Computed values

MgO [Fm-3m] / DFT-LDA / theoretical band gap 4.7 eV [experiment: band gap = 7.7 eV (approximate)]